Sc-substituted wurtzite AlN (20.8% cation-site substitution), fully relaxed Al38Sc10N48 supercell, one special quasi-random structure
functional: r²SCAN+rVV10
volume per cation: 22.16 Å3
unit-cell c/a ratio: 1.565
mean u parameter: 0.3885